Calculated properties

We ran DFT-PBEsol on Zr incorporated on the Hf sublattice in CoHfSi in F-43m, no. 216 (1/8 substitution) and found that its substitutional energy is -0.03 eV.

When Mg2TiSnO6 in R3 is calculated with DFT-PBEsol, the bulk modulus K is 160 GPa.

We ran DFT (LDA) on Cd₃MgO₆Zn₂(10-10) surface in P31m, no. 157 (thickness t = 10.1 Å) (remark: doubtful: it includes the strain energy of another functional's geometry) and found that its surface energy is 1.07 J/m2.

We ran DFT-PBE on Nb incorporated on the vanadium sublattice in CMoV in Cm, no. 8 (+1% equibiaxial strain parallel to (11-20), Nb doping level 25%) and found that its electronic density of states near the Fermi level (within about 0.4 eV) is 0.497 states/eV per atom.

We ran DFT (LDA) on SiSn in P3m1 and found that its electronic density of states near the Fermi level (within about 0.2 eV) is 0.162 states/eV per atom.

When wurtzite InSb(11-20) surface (thickness t = 4.7 Å) is calculated with DFT (r2SCAN), the surface energy is 0.35 J/m2.

When ordered CdSe₀.₅S₀.₅ in P4/mmm, no. 123 is calculated with r2SCAN+D4, the isotropic shear modulus μ (Hill approximation) is 37.30 GPa, the aggregate Young's modulus Y (VRH) is 96.62 GPa, the polycrystalline Poisson's ratio ν (Hill average) is 0.295, the polycrystalline longitudinal sound velocity is 4.448 km/s, the vt (polycrystal) is 2.398 km/s and the θD^el is 286.6 K.

We ran DFT-PBE on Co₃HfNiSi₄Zr in P2, no. 3 and found that its electronic density of states near the Fermi level (within about 0.4 eV) is 0.602 states/eV per atom.

We ran SCAN on InO₃Sc(0001) surface in R-3, no. 148 (thickness t = 19.1 Å) and found that its valence band maximum below the vacuum level is 6.43 eV.

When ordered Hf₀.₅Zr₀.₅O₂(010) surface in Cmmm, no. 65 (thickness t = 10.4 Å) is calculated with DFT (LDA) (remark: doubtful: it includes the strain energy of another functional's geometry), the surface energy is 1.35 J/m2.

When N₃V₂(10-10) surface in P-3m1, no. 164 (thickness t = 7.2 Å) is calculated with PET-OMAD-S (machine-learned potential), the surface energy is 2.35 J/m2.

We ran DFT-PBEsol on a neutral S self-interstitial in defect chalcopyrite Ga₂S₄Zn in I-4, no. 82 (35-atom supercell) and found that its theoretical largest energy gap near the Fermi level is 1.806 eV and its theoretical HOMO-LUMO gap is 1.806 eV.

We ran DFT (r2SCAN) on zinc-blende Si₀.₅Ge₀.₅(110) surface (d_slab = 7.9 Å, hydrogen termination) and found that its electron affinity is 3.22 eV.

We ran DFT-PBEsol on GeLi₂S₂Se in Cc, no. 9 and found that its harmonic average of the effective mass of holes over crystal directions is 1.285 m₀.

We ran PBE+D3 on ordered In₀.₅Ga₀.₅As in Pmc2₁, no. 26 and found that its volume is 26.3 Å³ per atom.

We ran hybrid DFT (HSE06) on Ni incorporated on the Au sublattice in AuF₆Li in R-3, no. 148 (1/4 substitution) and found that its theoretical largest energy gap near the Fermi level is 1.483 eV, its theoretical HOMO-LUMO gap is 1.309 eV, its M_tot per cell is 1 μ_B and its largest on-site spin moment is 0.737 μ_B.

When W substituting for Ta (site 2 of 2) in NiTiTa2O8 in Imm2 (1 in 6) is calculated with DFT-PBE, the a is 6.680 Å, the lattice constant b is 6.715 Å, the unit cell dimension c is 6.039 Å, the mean dopant–neighbour distance over the 6 closest atoms is 1.950 Å and the relative variation of the volume per atom is -0.465 %.

We ran DFT (r2SCAN) on a neutral Cd interstitial in Cd3Hg3STe5 in Cm (36-atom cell) and found that its displacement d_max of the most displaced host atom is 3.066 Å.

We ran DFT-PBE on SnHf2SiO8 in P2 and found that its relative permittivity εr (electronic contribution, averaged over directions) is 4.483 and its polarization-averaged long-wavelength refractive index is 2.117.

When Zn4Te3Se in P-43m is calculated with PBE+D3(BJ), the E_form is -0.44 eV per atom.

We ran DFT (LDA) on a neutral Ba self-interstitial in As₂Ba₂Se₅ in P2₁, no. 4 (36-atom cell, chemical potentials of the pure elements) (remark: doubtful: it includes the strain energy of another functional's geometry) and found that its energy of formation is -2.31 eV.

We ran SevenNet-0+D3(BJ) (machine-learned potential) on ordered In₀.₇₅Ga₀.₂₅Se in Cm, no. 8 (remark: without LO-TO splitting) and found that its top zone-centre optical mode is 251 cm-1.

We ran DFT (LDA) on Ag incorporated on the Li sublattice in Hg₃Li in P6₃/mmc, no. 194 (1/6 substitution) and found that its electronic density of states near the Fermi level (within about 0.4 eV) is 0.265 states/eV per atom.

When AlGaIn₂O₆ in Cm, no. 8 is calculated with PBE+D3, the theoretical band gap is 1.47 eV.